{"compound": "low-cristobalite SiO2(101) (single-silanol coverage: 4.9 nm⁻²)", "system": "band of the Hf-S stretch of SH bonded to Hf (mixed with the torsion of SH bonded to Hf; one mode per cell) at the reacting site after the step O-HfBr3* + H2S → O-HfBr2(SH)* + HBr (earlier: HfBr4 binds at O-H and loses Br as HBr), simulation cell of 1.6 nm²", "method": "r2SCAN+rVV10", "remark": "not checked against measurements; the product may have lower forms; less sure, as it couples to atoms that were held", "infrared intensity per cell for polarization perpendicular to the surface [km/mol]": 0.1}
{"compound": "bixbyite In2O3(111) hydroxylated to 3.4 bridging OH groups per nm²", "system": "band of the skeletal bend at Mo bonded to Cl and three O (mixed with the skeletal bend at In bonded to six O; In-O stretch of O bonded to In and Mo; 2 modes per cell) at the reacting site after the step O-H* + MoO2Cl2 → O-MoO2Cl* + HCl, simulation cell of 1.8 nm²", "method": "r2SCAN+rVV10", "remark": "not checked against measurements; the product may have lower forms", "infrared intensity per cell for polarization perpendicular to the surface [km/mol]": 0.2}
{"compound": "amorphous InGaZnO4 surface model (OH coverage = 6.9 nm⁻²)", "system": "band of the antisymmetric C-H stretch of CH3 bonded to C (4 modes per cell) at the reacting site before the step O-SiH2(NEt2)* + H2O → O-SiH2(OH)* + HNEt2 (earlier: SiH2(NEt2)2 binds at O-H and loses NEt2 as HNEt2), simulation cell of 1.2 nm²", "method": "GGA-PBEsol", "remark": "not checked against measurements; one small patch, and a learned potential made the glass", "infrared intensity per cell for polarization perpendicular to the surface [km/mol]": 28}
{"compound": "Si(100)-(2×1), with one NH2 and one H on each dimer, and every NH2 on the same side of the row", "system": "band of the Hf-Cl stretch of Cl bonded to Hf (the lower in wavenumber of 2 such; one mode per cell) at the reacting site after the step N-H* + HfCl4 → N-HfCl3* + HCl, 1.2 nm² cell", "method": "GGA-PBEsol", "remark": "not checked against measurements; the product may have lower forms; less sure, as it couples to atoms that were held", "infrared intensity per cell for polarization perpendicular to the surface [km/mol]": 0.1}
{"compound": "Ir(111), with a quarter layer of O in fcc hollows (2×2)", "system": "band of the umbrella of CH3 bonded to C (mixed with the C-C stretch of CH bonded to two C and Ru; bend of CH bonded to two C and Ru; one mode per cell) at the reacting site after the step Ru(EtCp)2 → C14H17Ru* + H* (Ru(EtCp)2 dissociates at a C-H bond of an ethyl's CH3), 1.0 nm² cell", "method": "rev-vdW-DF2", "remark": "not checked against measurements; the product may have lower forms", "infrared intensity per cell for polarization perpendicular to the surface [km/mol]": 0.1}
{"compound": "β-Si3N4(0001) surface terminated with 6.0 NH2 and 6.0 NH per nm²", "system": "band of the symmetric N-H stretch of weakly hydrogen-bonded NH2 bonded to Si (3 modes per cell) at the reacting site before the step N-H* + RuCp2 → N-Ru(C5H5)* + CpH, simulation cell of 1.5 nm²", "method": "GGA-PBEsol", "remark": "not checked against measurements", "infrared intensity per cell for polarization perpendicular to the surface [km/mol]": 5.7}
{"compound": "hydroxylated (0001) surface of α-Al2O3 at a bridging OH coverage of 15.3 nm⁻²", "system": "band of the Al-O stretch of O bonded to two Al and Hf (mixed with the Hf-O stretch of O bonded to two Al and Hf; one mode per cell) at the reacting site before the step O-H* + O-Hf(OH)3* → (O)2Hf(OH)2* + H2O (earlier: HfCl4 binds at O-H and loses Cl as HCl, then H2O replaces the grafted group's Cl with OH, releasing HCl (three times)), simulation cell of 1.4 nm²", "method": "GGA-PBEsol", "remark": "not checked against measurements", "infrared intensity per cell for polarization perpendicular to the surface [km/mol]": 68}
{"compound": "2×1-reconstructed (100) face of germanium with each row consisting of identically oriented OH–Ge–Ge–H dimers", "system": "band of the rock of CH3 bonded to Si (mixed with the antisymmetric Si-C stretch of CH3 bonded to Si; the 2nd highest in wavenumber of 3 such; 2 modes per cell) at the reacting site after the step O-H* + SiMe3(NMe2) → O-SiMe3* + HNMe2, simulation cell of 1.3 nm²", "method": "r2SCAN+rVV10", "remark": "not checked against measurements; the product may have lower forms", "infrared intensity per cell for polarization perpendicular to the surface [km/mol]": 4.2}
{"compound": "bare (111)-oriented Rh", "system": "band of the symmetric Rh-N stretch of N bonded to two C and two Rh (mixed with the motion of the slab's own bonds; one mode per cell) at the reacting site after the step SiMe3(NMe2) → SiMe3* + NMe2*, simulation cell of 1.0 nm²", "method": "rev-vdW-DF2", "remark": "not checked against measurements; the product may have lower forms", "infrared intensity per cell for polarization perpendicular to the surface [km/mol]": 2.1}
{"compound": "otherwise H-covered 4H-SiC(000-1) with bilayer steps", "system": "band of the bend of CH bonded to three Si (2 modes per cell) at the reacting site after the step SiH4(g) → SiH3* + H* (at an atom of a step's edge and the lower terrace's nearest (bare Si and bare C); with very narrow terraces), simulation cell of 2.6 nm²", "method": "rev-vdW-DF2", "remark": "not checked against measurements; the product may have lower forms", "infrared intensity per cell for polarization perpendicular to the surface [km/mol]": 0.1}
{"compound": "bare Ru(0001)", "system": "band of the bend of CH bonded to two C and Ru (mixed with the C-C stretch of CH bonded to two C and Ru; the highest in wavenumber of 6 such; 2 modes per cell) at the reacting site before the step C5H5* + H* → CpH (earlier: CpH dissociates at a bond to H), 1.0 nm² cell", "method": "rev-vdW-DF2", "remark": "not checked against measurements", "infrared intensity per cell for polarization perpendicular to the surface [km/mol]": 0.1}
{"compound": "pristine hexagonal La2O3(0001)", "system": "band of the antisymmetric Si-C stretch of CH3 bonded to Si (mixed with the rock of CH3 bonded to Si; 2 modes per cell) at the reacting site after the step SiMe3(NMe2) → SiMe3* + NMe2*, simulation cell of 1.2 nm²", "method": "GGA-PBEsol", "remark": "not checked against measurements; the product may have lower forms; rough, from few k-points", "infrared band strength per cell, summed over the two in-plane axes [km/mol]": 2.1}